Task: estimate the hybrid DFT (HSE06) result for Mo1 O36 W11 [P1].
Answer: calculated energy band gap 3.21 eV